| Crystal | Space group | System | Functional | Remark | Defect formation energy E^f for a mid-gap Fermi level [eV] |
|---|---|---|---|---|---|
| rhombohedral Li<sub>2</sub>TaNbO<sub>6</sub> (lithium tantalum niobium oxide) | R3 | Ti substitutional on Ta (Ti<sub>Ta</sub>), in the growth environment that most promotes this defect | r²SCAN with HSE06 band edges | further charges may be stable | 0.41 |
| orthorhombic BaCu<sub>2</sub>Se<sub>2</sub> | - | Cu antisite on the Ba site (Cu<sub>Ba</sub>), in the growth environment that most promotes this defect | r²SCAN with HSE06 band edges | - | 0.27 |